{"formula": "ZnAuCuMn", "sg": "No. 216", "xc": "r²SCAN", "N(EF) [per eV per atom]": 0.37}
{"formula": "AgSc3C", "sg": "No. 74", "xc": "r²SCAN", "N(EF) [per eV per atom]": 0.96}
{"formula": "AuLa3N", "sg": "No. 46", "xc": "r2SCAN+rVV10", "N(EF) [per eV per atom]": 0.65}
{"formula": "Ni2Te3Se", "sg": "C2/m", "xc": "r2SCAN+rVV10", "N(EF) [per eV per atom]": 0.50}
{"formula": "MnCoGe4", "sg": "I4/m", "xc": "r²SCAN", "N(EF) [per eV per atom]": 0.23}
{"formula": "SnIn6Ag2", "sg": "No. 12", "xc": "r²SCAN", "N(EF) [per eV per atom]": 0.37}
{"formula": "Th4LaSe5", "sg": "No. 12", "xc": "r2SCAN+rVV10", "N(EF) [per eV per atom]": 0.65}
{"formula": "Ga2Au2Sr", "sg": "No. 139", "xc": "r²SCAN", "N(EF) [per eV per atom]": 0.47}
{"formula": "La8Ge3Te4S", "sg": "No. 166", "xc": "r2SCAN+rVV10", "N(EF) [per eV per atom]": 0.32}
{"formula": "SnAuPtPd", "sg": "No. 119", "xc": "r²SCAN", "N(EF) [per eV per atom]": 0.52}
{"formula": "MgMn2Fe2(PO4)4", "sg": "Pm", "xc": "r2SCAN+U", "N(EF) [per eV per atom]": 0.21}
{"formula": "Zr2Co2Au", "sg": "P4/mbm", "xc": "r²SCAN", "N(EF) [per eV per atom]": 0.62}
{"formula": "Sn3Rh2Y3", "sg": "No. 63", "xc": "r²SCAN", "N(EF) [per eV per atom]": 0.53}
{"formula": "ordered In2.5Ga0.5Sn", "sg": "No. 55", "xc": "r²SCAN", "N(EF) [per eV per atom]": 0.47}
{"formula": "SrIr2Al2", "sg": "I4/mmm", "xc": "r²SCAN", "N(EF) [per eV per atom]": 0.43}
{"formula": "Sr3Al8", "sg": "Immm", "xc": "r²SCAN", "N(EF) [per eV per atom]": 0.41}